First-principles data

Crystal  Symmetry  Method  Result
Gd<sub>2</sub>IrO<sub>5</sub>  C2/m  r²SCAN+rVV10  volume 13.8 A^3/atom
AlC<sub>3</sub>N<sub>5</sub>  Pmmn  r²SCAN+rVV10  mass per unit volume 2.49 g cm⁻³; energy relative to competing phases 209 meV per atom; E<sub>coh</sub> per atom 5.83 eV per atom
MgMnScO<sub>4</sub>  Imma  r²SCAN+U  net magnetic moment μ 0.00 Bohr magnetons per atom
Co<sub>6</sub>PdPt  Fm-3m  r2SCAN  shear modulus of elasticity 79 GPa; tensile modulus 209 GPa